At the WC level, monoclinic K2Na2Ag2SbBi (space group Pm, No. 6) (remark: doubtful: it includes the strain energy of another functional's geometry) shows a formation energy referenced to the Amm2 phases of Na4Ag2SbBi and K4Ag2SbBi of 23.48 meV atom⁻¹.